Calculated properties

tetragonal Y5AuSe4 (space group I4/m, no. 87)
functional: PBEsol
formation energy: -1.68 eV per atom

(10-11)-oriented trigonal SrOs2O6 surface (space group P-31m, no. 162), 6.8-Å-thick slab
functional: vdW-DF3-opt2
ionization potential: 4.25 eV